Computed values

KMg2ReN4 (space group Pmn21, #31) was studied in r2SCAN, where its ΔE(VB1–VB2) equals 0.03 eV.

La2MgSiO6 (space group R-3) was studied in r2SCAN, where its ΔE(VB1–VB2) equals 0.24 eV.

Rb2LiLaBr6 (space group P21/c) was studied in r2SCAN+rVV10, where its ΔE(VB1–VB2) equals 0.00 eV.

yttrium fluoride (YF3) (space group Pm-3m, #221) was studied in r2SCAN, where its ΔE(VB1–VB2) equals 0.00 eV.

RaPd2S4 (space group P21/m, #11) was studied in r2SCAN, where its ΔE(VB1–VB2) equals 0.14 eV.

Within r2SCAN+rVV10, B5H11 (space group P21/c) is found to have a ΔE(VB1–VB2) of 0.00 eV.

Within r2SCAN, InPO4·H2O (space group P-1) is found to have a ΔE(VB1–VB2) of 0.10 eV.

Within r2SCAN, Rb3TlZn2F8 (space group P-3m1, #164) is found to have a ΔE(VB1–VB2) of 1.36 eV.

Within r2SCAN, BaMoN3 (space group C2/m, #12) is found to have a ΔE(VB1–VB2) of 0.79 eV.

Rb3KF4 (space group Pm-3m) was studied in r2SCAN, where its ΔE(VB1–VB2) equals 0.00 eV.

LiUO2(PO4)·4H2O (space group P4/n, #85) was studied in r2SCAN+rVV10, where its ΔE(VB1–VB2) equals 0.00 eV.

LiTaSiO5 (space group C2/c, #15) was studied in r2SCAN, where its ΔE(VB1–VB2) equals 0.15 eV.